Sr5Pt4 in Pnma was studied in r²SCAN, where its shear modulus of elasticity equals 20.9 GPa, its tensile modulus equals 53.6 GPa, its negative ratio of transverse to axial strain equals 0.28, its density ρ equals 8.07 g/cc, its bulk modulus B equals 40.1 GPa and its universal anisotropic index equals 0.26.
the La-In-Bi compound La8InBi5 in No. 82 was studied in r2SCAN+rVV10, where its shear modulus of elasticity equals 25.6 GPa, its tensile modulus equals 65.9 GPa, its negative ratio of transverse to axial strain equals 0.29, its density ρ equals 7.89 g/cc, its bulk modulus B equals 51.5 GPa and its universal anisotropic index equals 0.24.
AlAsCa2FeO3 in No. 129 was studied in r²SCAN, where its shear modulus of elasticity equals 69.1 GPa, its tensile modulus equals 172 GPa, its negative ratio of transverse to axial strain equals 0.24, its density ρ equals 4.44 g/cc, its bulk modulus B equals 109 GPa and its universal anisotropic index equals 0.80.
Within r²SCAN, Mo2Mn3Si (molybdenum manganese silicide) in No. 166 is found to have a shear modulus of elasticity of 126 GPa, a tensile modulus of 304 GPa, a negative ratio of transverse to axial strain of 0.20, a density ρ of 8.09 g/cc, a bulk modulus B of 171 GPa and a universal anisotropic index of 0.04.
Experiment gives KMnCl3·2H2O (P-1) a density of 2.2 g/cm³ (293 K, flotation). Within r2SCAN+U, KMnCl3·2H2O in P-1 is found to have a shear modulus of elasticity of 8.5 GPa, a tensile modulus of 22.4 GPa, a negative ratio of transverse to axial strain of 0.31, a density ρ of 2.23 g/cc, a bulk modulus B of 18.8 GPa and a universal anisotropic index of 1.2.
Within r²SCAN, Fe6GaGe (iron gallium germanide) in No. 123 is found to have a shear modulus of elasticity of 68.3 GPa, a tensile modulus of 179 GPa, a negative ratio of transverse to axial strain of 0.31, a density ρ of 8.18 g/cc, a bulk modulus B of 160 GPa and a universal anisotropic index of 2.3.
Within r²SCAN, CaCu2O3 (calcium copper oxide) in No. 65 is found to have a shear modulus of elasticity of 53.0 GPa, a tensile modulus of 139 GPa, a negative ratio of transverse to axial strain of 0.31, a density ρ of 5.03 g/cc, a bulk modulus B of 99.0 GPa and a universal anisotropic index of 5.9.
the Zr-Co-Ga compound Zr2Co3Ga in No. 194 was studied in r²SCAN, where its shear modulus of elasticity equals 72.5 GPa, its tensile modulus equals 186 GPa, its negative ratio of transverse to axial strain equals 0.28, its density ρ equals 8.08 g/cc, its bulk modulus B equals 142 GPa and its universal anisotropic index equals 0.57.
the Ti-Ta-Nb compound TiTa3Nb2 in No. 65 was studied in r²SCAN, where its shear modulus of elasticity equals 43.0 GPa, its tensile modulus equals 119 GPa, its negative ratio of transverse to axial strain equals 0.38, its density ρ equals 12 g/cc, its bulk modulus B equals 169 GPa and its universal anisotropic index equals 0.03.
the Mn-Ru-Al compound Mn2RuAl in No. 216 was studied in r²SCAN, where its shear modulus of elasticity equals 78.8 GPa, its tensile modulus equals 201 GPa, its negative ratio of transverse to axial strain equals 0.27, its density ρ equals 7.12 g/cc, its bulk modulus B equals 147 GPa and its universal anisotropic index equals 2.6.
CaGeNSr2 in No. 123 was studied in r2SCAN+rVV10, where its shear modulus of elasticity equals 36.5 GPa, its tensile modulus equals 88.8 GPa, its negative ratio of transverse to axial strain equals 0.22, its density ρ equals 3.97 g/cc, its bulk modulus B equals 52.0 GPa and its universal anisotropic index equals 0.11.
the Zr-Zn-Al compound Zr3Zn2Al in No. 123 was studied in r²SCAN, where its shear modulus of elasticity equals 38.0 GPa, its tensile modulus equals 102 GPa, its negative ratio of transverse to axial strain equals 0.34, its density ρ equals 6.42 g/cc, its bulk modulus B equals 108 GPa and its universal anisotropic index equals 4.9.